compound, case, method, remark, "ΔEB(In 1s, initial state) with respect to the pristine-film In average [eV]", "In 1s binding energy shift in the initial-state approximation, relative to the same atom without the defect [eV]"
amorphous In-Ga-Zn-O (In:Ga:Zn = 4:1:1), "In atom (bonded to 6 O and 1 H; to 6 O without the defect; 2.35 Å from the defect) at interstitial H (charge -1; as H on metal; nearest metals Zn at 1.6 Å, In at 2.4 Å, Ga at 2.9 Å, In at 3.0 Å and In at 3.0 Å)", DFT (r2SCAN), "not checked against measurements; a learned potential made the glass; usually not the lowest form at this charge; without the cell's charged background, about 0.2 eV higher per unit of positive charge; with the core hole its sign may differ", -0.18, -0.17
amorphous In-Zn mixed oxide with a molar In-to-Zn ratio of 5:1, "In atom (bonded to 4 O; 3.32 Å from the defect) at interstitial H (charge +1; as a hydroxyl; nearest metals In at 2.6 Å, In at 2.8 Å, In at 2.9 Å, In at 2.9 Å and In at 3.1 Å)", DFT (r2SCAN), "not checked against measurements; a learned potential made the glass; without the cell's charged background, about 0.2 eV higher per unit of positive charge; with the core hole its sign may differ", 0.05, 0.08
amorphous In-Zn mixed oxide with a molar In-to-Zn ratio of 1:1, "In atom (bonded to 5 O and 1 H; to 6 O without the defect; 2.31 Å from the defect) at an O vacancy holding two H (charge +2; as one H on metal and a hydroxyl; the missing O was bonded to 3 In and 1 Zn; nearest metals Zn at 1.8 Å, In at 2.2 Å, In at 2.3 Å, In at 2.8 Å and In at 3.0 Å)", DFT (r2SCAN), "not checked against measurements; a learned potential made the glass; without the cell's charged background, about 0.2 eV higher per unit of positive charge; with the core hole its sign may differ", 0.48, 0.50
amorphous In-Ga-Zn oxide (In:Ga:Zn = 2:1:2), "In atom (bonded to 6 O; 2.80 Å from the defect) at interstitial H (charge -1; as a hydroxyl; nearest metals In at 2.6 Å, In at 2.7 Å, Ga at 2.7 Å, In at 2.8 Å and In at 3.0 Å)", DFT (r2SCAN), "not checked against measurements; a learned potential made the glass; it may ionize in a larger cell; metals trap two of the electrons, and in HSE06 such forms are almost never as stable as charge +1; includes a lasting rearrangement of the glass; without the cell's charged background, about 0.2 eV higher per unit of positive charge; with the core hole its sign may differ", 0.14, 0.15